Rb2TiSi3O9 (P63/m), (10-11) surface by r2SCAN (remark: may be polar) -> γ_surf 1.07 J m-2
Ga12Sn5SiO30 (Amm2), (031) surface by r2SCAN -> γ_surf 1.09 J m-2
Pt2PdSi (Pnma), (011) surface by r2SCAN -> γ_surf 1.48 J m-2
TaNi2Be (P63/mmc), (10-12) surface, non-spin-polarized by PBEsol -> γ_surf 2.82 J m-2
ScInAl2O6 (R3), (2-1-16) surface by r2SCAN (remark: may be polar) -> γ_surf 1.84 J m-2
MgBe6N4 (P-3m1), (01-11) surface by r2SCAN (remark: perhaps lowered by a distortion) -> γ_surf 0.52 J m-2
HfVO3 (R-3), (01-15) surface by r2SCAN+U -> γ_surf 1.47 J m-2
Li3Ti5Ir3Pt2Sn5 (I-4m2), (114) surface by r2SCAN+rVV10 -> γ_surf 2.13 J m-2
AgCr2F7 (P-1), (100) surface by r2SCAN -> γ_surf 0.66 J m-2
Bi2S3 (Ia-3), (332) surface by r2SCAN+rVV10 -> γ_surf 0.44 J m-2
OsSiTe (P21/c), (001) surface by r2SCAN -> γ_surf 1.20 J m-2
Ta2FeIrGeSb (Pmn21), (100) surface, non-spin-polarized by r2SCAN+rVV10 -> γ_surf 2.65 J m-2